First-principles data

GeSb2Te4, sheet by r2SCAN (remark: doubtful) => ionization potential 4.7 eV
gallium monosulfide (GaS), 2D sheet, two layers, turned 180°, S over Ga by SCAN => ionization potential 6.2 eV
MoSTe, 2D sheet by optB88-vdW (remark: doubtful) => ionization potential 4.6 eV
BiSbSe2Te, 2D sheet, two layers, parallel, Se over Se by LDA (remark: doubtful) => ionization potential 5.6 eV
ScSbTe3, 2D sheet, two layers, turned 180°, Te over Te by r2SCAN+D3(BJ) (remark: doubtful) => ionization potential 3.6 eV
MnBi2Te4, 2D sheet, two layers, parallel, Te over Te by PBE+rVV10L+U => ionization potential 4.7 eV
SnBiSbTe4, sheet, two layers, parallel, Te over Bi by r2SCAN+rVV10 (remark: doubtful) => ionization potential 5.1 eV
MoSeTe, 2D sheet by rev-vdW-DF2 (remark: doubtful) => ionization potential 5.8 eV